Simulation summary

[rev-vdW-DF2] cubic KNa₂Sb (Fm-3m), (110)-oriented surface, 5.4 Å thick layer: calculated band gap E_g = 0.25 eV [experimental value: KNa2Sb (cubic, AlCu2Mn type, Fm-3m): band gap = 1.0 eV (p-type)]
[r2SCAN] tetragonal Pu₂Pt₂In (P4/mbm) (remark: not the ground state): net spin moment = 2.04 μ_B/atom
[HISS] tetragonal HfRhPtZn (I-4m2), Au dopant on a Pt site, 1 out of 8: near-Fermi-level density of states (DOS, window half-width ≈ 0.4 eV) = 0.242 states/eV per atom
[HSE06] Hf4Ir3Cu (I4/mmm), Zr substituting for Hf, 5% Zr (remark: doubtful: the cells may differ in a second way, such as a distortion that only some of them made, so their differences needn't come from the stated change): near-Fermi-level density of states (DOS, window half-width ≈ 0.4 eV) = 0.359 states/eV per atom
[MS0] rhombohedral Sc₂PBi (R3m), (11-20)-oriented surface, 3.7 Å thick layer (remark: doubtful: it includes the strain energy of another functional's geometry): surface formation energy = 0.90 J m-2
[LDA] rhombohedral SrMg₂Pt (R3m): near-Fermi-level density of states (DOS, window half-width ≈ 0.4 eV) = 0.534 states/eV per atom
[SevenNet-l3i5 (machine-learned potential)] tetragonal Ni₁₂In₂AlGa (I4/mmm): formation energy from the elements = -0.23 eV per atom
[PBEsol] Y2IrRh (P4/mmm), neutral Y-on-Ir antisite, 32-atom cell: near-Fermi-level density of states (DOS, window half-width ≈ 0.4 eV) = 0.515 states/eV per atom